{"compound": "NH₃/a-InGaZnO₄ with 6.9 surface OH groups per nm²", "system": "undissociated, 0.86 molecules/nm²", "method": "HSE06-D3//r²SCAN+rVV10", "remark": "not checked against measurements; one small patch, and a learned potential made the glass; the surface is metastable, as it has a lower form", "E_slab+ads − E_slab − E_ads,free [eV]": -0.95}
{"compound": "GaMe3 adsorbed on Ge(100)-(2×1), with one OH and one H on each dimer, and every OH on the same side of the row", "system": "undissociated, 0.78 molecules/nm²", "method": "r²SCAN+rVV10", "remark": "not checked against measurements; at best metastable, as a reacted form is lower in r2SCAN+rVV10", "E_slab+ads − E_slab − E_ads,free [eV]": -1.07}
{"compound": "F₂/a-Al₂O₃ with 7.2 surface OH groups per nm²", "system": "undissociated, 0.90 molecules/nm²", "method": "RPBE-D3//r²SCAN+rVV10", "remark": "not checked against measurements; one small patch, and a learned potential made the glass; the surface is metastable, as it has a lower form; at best metastable, as a reacted form is lower in r2SCAN+rVV10", "E_slab+ads − E_slab − E_ads,free [eV]": -0.67}
{"compound": "EtSH adsorbed on bare monoclinic ZrO2(-111)", "system": "undissociated, 0.75 molecules/nm²", "method": "RPA@PBEsol//r²SCAN+rVV10", "remark": "not checked against measurements", "E_slab+ads − E_slab − E_ads,free [eV]": -0.90}